First-principles data

1. Li5CdGeBi (R3m): HSE atomic volume 17.6 Å3/atom